At the GGA-PBEsol level, the Ag-Al compound AgAl4 [R-3m] (+1% [11-20] uniaxial strain) (remark: doubtful) shows a density of states within about 0.2 eV of the Fermi level of 0.320 states/eV per atom.
According to r²SCAN, L12 TiPd3 [Pm-3m] (+1.5% uniaxial strain along [111]) (remark: doubtful: the average over energy may be far from the value at the Fermi level itself, and can even change the other way) has a density of states within about 0.2 eV of the Fermi level of 0.524 states/eV per atom and a mean Fermi velocity of 2.235 10⁵ m/s.
According to HSE06, the Nb-Co compound NbCo [P2/m] has a density of states within about 0.2 eV of the Fermi level of 0.721 states/eV per atom.
At the HSE06 level, B11 TiAg [P4/nmm] (shear strain of +3.6% between the [100] and [001] directions) shows a density of states within about 0.2 eV of the Fermi level of 0.308 states/eV per atom, a mean Fermi velocity of 4.215 10⁵ m/s, an energy relative to the unstrained cell of 4.106 meV/atom and a shear stress of 2.054 GPa.